First-principles data

Calculations on a Co-on-Ga substitution in β-Ga2O3 (C2/m) (on the Ga site with 6 O neighbours at a mean 2.00 Å, net spin 0 μB at charge 0 and 1 μB at charge -1, in a metastable form at charge -1) with DFT-HSE06 (remark: the spin is unsure; a lower electronic state was found; such energies were too low in their lab check) yield a vertical photoionization energy (electron release from charge -1) of 2.25 eV.
With DFT-HSE06, we obtain for the complex formed by a Hf-site vacancy and an O-site vacancy in monoclinic HfO2 (P21/c) (on the O site with 3 Hf neighbours at a mean 2.08 Å, net spin 1 μB at charge +1 and 0 μB at charge 0) (remark: the host also self-traps holes; such energies were too low in their lab check) a vertical photoionization energy (hole release from charge +1) of 3.08 eV.
Calculations on the complex formed by a C-on-Si substitution and an O-site vacancy in quartz (SiO2) (P3221) (net spin 0 μB at charge 0 and 1 μB at charge -1, in a metastable form at charge -1) with DFT-HSE06 (remark: such energies were too low in their lab check) yield a vertical photoionization energy (electron release from charge -1) of 2.57 eV and a vertical emission energy if radiative (hole capture at charge -1) of 5.25 eV.
With DFT-HSE06, we obtain for a vanadium-on-Si substitution in sinoite (Si2N2O) (net spin 2 μB at charge -1 and 3 μB at charge -2) (remark: such energies were too low in their lab check) a vertical photoionization energy (electron release from charge -2) of 1.46 eV and a vertical emission energy if radiative (hole capture at charge -2) of 5.14 eV.
Calculations on Re on Cd's site in zinc-blende CdTe (F-43m) (net spin 0 μB at charge +1 and 1 μB at charge 0, in a metastable form at charge 0) with DFT-r2SCAN (remark: a lower electronic state was found; such energies were too low in their lab check) yield a vertical photoionization energy (electron release from charge 0) of 0.28 eV and a vertical emission energy if radiative (hole capture at charge 0) of 0.89 eV.
With HISS, we obtain for the complex formed by the C self-interstitial and O in an interstitial position in 4H-SiC (net spin 1 μB at charge -1 and 0 μB at charge -2) (remark: such values missed their lab check) a vertical photoionization energy (electron release from charge -2) of 1.30 eV and a vertical emission energy if radiative (hole capture at charge -2) of 2.38 eV.
Calculations on a Tc-on-Zn substitution in wurtzite ZnO (P63mc) (net spin 3 μB at charge +2 and 4 μB at charge +1, in a metastable form at charge +2) with DFT-r2SCAN (remark: such energies were too low in their lab check) yield a vertical photoionization energy (electron release from charge +1) of 1.10 eV and a vertical emission energy if radiative (hole capture at charge +1) of 0.16 eV.
Calculations on a Cu-on-Zr substitution in monoclinic ZrO2 (net spin 2 μB at charge +1 and 1 μB at charge 0) with DD-r2SCAN (remark: the same atoms are lower as another defect; the host also self-traps holes; such values missed their lab check) yield a vertical photoionization energy (hole release from charge +1) of 2.01 eV.
Calculations on an Au-on-Hf substitution in HfZrO4 (Pc) (net spin 0 μB at charge -3 and 1 μB at charge -4) with DFT-HSE06 (remark: it has rearranged away from the named sites; one charge is never the lowest (negative U); such energies were too low in their lab check) yield a vertical photoionization energy (electron release from charge -4) of 1.86 eV.
With DFT-r2SCAN, we obtain for the complex formed by a Fe-on-Ga substitution and an In-on-Ga substitution in wurtzite GaN (net spin 5 μB at charge 0 and 4 μB at charge -1, in a metastable form at charge -1) (remark: one charge would lose its carrier to a band; such energies were too low in their lab check) a vertical photoionization energy (electron release from charge -1) of 0.33 eV and a vertical emission energy if radiative (hole capture at charge -1) of 2.03 eV.
Calculations on Cu in an interstitial position in alpha-Al2O3 (net spin 1 μB at charge 0 and 0 μB at charge -1, in a metastable form at charge 0) with DFT-r2SCAN (remark: one charge is never the lowest (negative U); such energies were too low in their lab check) yield a vertical photoionization energy (electron release from charge -1) of 3.60 eV and a vertical emission energy if radiative (hole capture at charge -1) of 3.55 eV.
With DFT-r2SCAN, we obtain for a C-on-O substitution in rutile SnO2 (net spin 0 μB at charge +4 and 1 μB at charge +3, in a metastable form at charge +3) (remark: it has rearranged away from the named sites; one charge is never the lowest (negative U); the same atoms are lower as another defect; such energies were too low in their lab check) a vertical photoionization energy (electron release from charge +3) of 1.11 eV and a vertical emission energy if radiative (hole capture at charge +3) of 0.67 eV.
With DFT-HSE06, we obtain for Se on Zn's site in zinc-blende ZnSe (F-43m) (net spin 0 μB at charge 0 and 1 μB at charge -1) (remark: such energies were too low in their lab check) a vertical photoionization energy (electron release from charge -1) of 1.54 eV and a vertical emission energy if radiative (hole capture at charge -1) of 0.88 eV.
Calculations on the complex formed by a Ga-on-In substitution and an In-site vacancy in bixbyite In2O3 (Ia-3) (on the In site with 6 O neighbours at a mean 2.19 Å and the In site with 6 O neighbours at a mean 2.19 Å, net spin 1 μB at charge 0 and 0 μB at charge -1) with DD-r2SCAN (remark: such values missed their lab check) yield a vertical photoionization energy (electron release from charge -1) of 2.33 eV.
With HISS, we obtain for a B-on-Be substitution in wurtzite BeO (net spin 1 μB at charge -2 and 0 μB at charge -3, in a metastable form at charge -3) (remark: it has rearranged away from the named sites; one charge is never the lowest (negative U); such values missed their lab check) a vertical photoionization energy (electron release from charge -3) of 3.95 eV and a vertical emission energy if radiative (hole capture at charge -3) of 6.89 eV.
Calculations on a Ru-on-Ti substitution in rutile TiO2 (net spin 1 μB at charge +3 and 2 μB at charge +2) with HISS (remark: depends on the cell's size; the host also self-traps holes; such values missed their lab check) yield a vertical photoionization energy (hole release from charge +3) of 1.37 eV.
Calculations on vanadium (V, which isn't a vacancy) on La's site in hexagonal La2O3 (P-3m1) (net spin 1 μB at charge +3 and 0 μB at charge +2) with HISS (remark: the host also self-traps holes; such values missed their lab check) yield a vertical photoionization energy (hole release from charge +3) of 2.30 eV.
With DFT-r2SCAN, we obtain for C on Si's site next to a vacancy of Ge in zinc-blende SiGe (F-43m) (an ordered alloy, net spin 1 μB at charge -1 and 0 μB at charge -2) (remark: the same atoms are lower as another defect; such energies were too low in their lab check) a vertical photoionization energy (electron release from charge -2) of 0.24 eV and a vertical emission energy if radiative (hole capture at charge -2) of 0.53 eV.
With HISS, we obtain for a Cu-on-Y substitution in bixbyite Y2O3 (on the Y site with 6 O neighbours at a mean 2.28 Å, net spin 1 μB at charge +1 and 2 μB at charge 0, in a metastable form at charge +1) (remark: may be a broken-symmetry spin state; the host also self-traps holes; such values missed their lab check) a vertical photoionization energy (hole release from charge +1) of 2.38 eV.